Simulation summary

r²SCAN with HSE06 band edges gives Ni(Ga) in ordered Ga₀.₁₂₅Al₀.₈₇₅N (space group Cm) (an ordered alloy) (remark: this method missed its lab check on levels) a zero-phonon line (ZPL) for electron capture at q = 0 of 2.62 eV, an E_rel (e⁻ capture at q = 0) of 0.57 eV, an average phonon energy ⟨ħω⟩ for electron trapping at a defect of charge 0 of 87 meV, a lower bound to the Huang-Rhys S factor for electron capture at a centre in charge state 0 of 6.6, a classical barrier height Eb for radiationless electron capture at defect charge 0 of 1.83 eV and an emission bandwidth at room temperature for electron capture by a center of charge 0 of 0.55 eV.

HSE gives F(O) in rhombohedral BaO₃Ti (remark: this method missed its lab check on levels) a zero-phonon transition energy for hole capture by the q = 0 defect of 3.57 eV, an E_rel (h⁺ capture at q = 0) of 1.18 eV, an average phonon energy ⟨ħω⟩ for hole trapping at a defect of charge 0 of 75 meV, a lower limit of the Huang-Rhys parameter for hole capture at q = 0 of 15.7, a classical barrier for nonradiative hole capture in charge state 0 of 1.21 eV and a vertical emission energy for radiative hole capture by the 0 state of 2.39 eV.

r²SCAN with HSE06 band edges predicts that Clᵢ in zincite (OZn) (remark: a lower state may be missing; a charge may not be stable) has a zero-phonon transition energy for hole capture by the q = -1 defect of 1.99 eV, an E_rel (h⁺ capture at q = -1) of 0.67 eV, an average phonon energy ⟨ħω⟩ for hole trapping at a defect of charge -1 of 35 meV, a lower limit of the Huang-Rhys parameter for hole capture at q = -1 of 18.9, a classical barrier for nonradiative hole capture in charge state -1 of 0.65 eV and a FWHM at room temperature of the luminescence from hole capture by a centre of charge -1 of 0.47 eV.

DD-RSH-CAM gives Pᵢ in ordered Ge₀.₂₅Si₀.₇₅ (space group P4̄m2) (an ordered alloy) (remark: a lower state may be missing; a charge may not be stable; this method missed its lab check on levels) a zero-phonon line (ZPL) for electron capture at q = +1 of 0.45 eV, an E_rel (e⁻ capture at q = +1) of 0.12 eV, an average phonon energy ⟨ħω⟩ for electron trapping at a defect of charge +1 of 26 meV, a classical barrier height Eb for radiationless electron capture at defect charge +1 of 0.22 eV, a peak emission energy Eem for electron capture at charge +1 (if radiative) of 0.33 eV and an emission bandwidth at room temperature for electron capture by a center of charge +1 of 0.20 eV.

DD-RSH-CAM gives Nᵢ in cubic SeZn (remark: a lower state may be missing; this method missed its lab check on levels) a zero-phonon line (ZPL) for electron capture at q = +1 of 2.11 eV, an E_rel (e⁻ capture at q = +1) of 0.63 eV, an average phonon energy ⟨ħω⟩ for electron trapping at a defect of charge +1 of 58 meV, a classical barrier height Eb for radiationless electron capture at defect charge +1 of 0.88 eV, a peak emission energy Eem for electron capture at charge +1 (if radiative) of 1.48 eV and an emission bandwidth at room temperature for electron capture by a center of charge +1 of 0.50 eV.

DD-RSH-CAM gives Y(Mo) in 2H-MoSe₂ (remark: the carriers may be the host's own; this method missed its lab check on levels) a zero-phonon line (ZPL) for electron capture at q = 0 of 1.08 eV, an E_rel (e⁻ capture at q = 0) of 0.03 eV, a peak emission energy Eem for electron capture at charge 0 (if radiative) of 1.05 eV and an emission bandwidth at room temperature for electron capture by a center of charge 0 of 0.09 eV.

r²SCAN with HSE06 band edges gives Siᵢ in quartz-type GeO₂ (remark: a lower state may be missing; an unsure finite-size correction; a charge may not be stable; the guest may have taken a host atom's site) a zero-phonon line (ZPL) for electron capture at q = +3 of 3.82 eV, an E_rel (e⁻ capture at q = +3) of 1.01 eV and an emission bandwidth at room temperature for electron capture by a center of charge +3 of 0.63 eV.

r²SCAN with HSE06 band edges predicts that Pb(In) in ordered In₀.₁₂₅Al₀.₈₇₅N (space group Cm) (an ordered alloy) (remark: this method missed its lab check on levels) has a zero-phonon transition energy for hole capture by the q = 0 defect of 3.46 eV, an E_rel (h⁺ capture at q = 0) of 0.86 eV, an average phonon energy ⟨ħω⟩ for hole trapping at a defect of charge 0 of 71 meV, a lower limit of the Huang-Rhys parameter for hole capture at q = 0 of 12.1, a classical barrier for nonradiative hole capture in charge state 0 of 1.96 eV and a FWHM at room temperature of the luminescence from hole capture by a centre of charge 0 of 0.62 eV.